Ru3Ir3Co (R3m), (11-20) surface plane, 6.7 Å film by PBEsol -> net moment 0.25 μB per atom